DFT results

Formula & Symmetry & Case & Theory & Remark & ²⁹Si isotropic hyperfine coupling constant [MHz] & Anisotropic part b of the silicon-29 hyperfine interaction (where A∥ = a + 2b) [MHz] \\
\hline
zinc blende SiGe & #216 & Zn atom occupying a Si lattice site (Zn$_\text{Si}$), an ordered alloy, charge 0, spin 1, about C3v symmetry, nucleus: Si with 4 Ge at 2.40 to 2.41 Å, 2.4 Å from the atom with the most spin, mean of 6 alike & DD-PBE0 on HSE06 geometries & probably depends on the cell's size; the isotropic part lacks core polarization & -1.12 & -1.82 \\